* rutile tin(IV) oxide, (N$_\text{O}$–In$_\text{Sn}$) defect complex, lowest-energy configuration for each charge state: r²SCAN (remark: the supercell may bias an open shell's anisotropy; not checked against measurements) lowest principal value of the elastic dipole (positive if it expands the crystal) (charge +3, Fermi level at the valence band top) 3.9 eV, middle principal value of the elastic dipole (positive if it expands the crystal) (charge +3, Fermi level at the valence band top) 17.5 eV, highest principal value of the elastic dipole (positive if it expands the crystal) (charge +3, Fermi level at the valence band top) 21.2 eV
* monoclinic hafnium(IV) oxide, (Li$_\text{i}$–La$_\text{Hf}$) defect complex, lowest-energy configuration for each charge state: r²SCAN (remark: not checked against measurements) lowest principal value of the elastic dipole (positive if it expands the crystal) (charge 0) 18.5 eV, middle principal value of the elastic dipole (positive if it expands the crystal) (charge 0) 21.3 eV, highest principal value of the elastic dipole (positive if it expands the crystal) (charge 0) 30.4 eV